Calculated properties

r2SCANh predicts that α-bismuth telluride (cell and ions relaxed in r2SCAN+rVV10) has a computed least direct gap of 1.04 eV. When it is measured, the smallest direct gap is 0.18 eV.
BLYP gives cesium mercury sulfide (Cs₂Hg₃S₄) (Ibam) a formation energy of -0.5 eV/atom.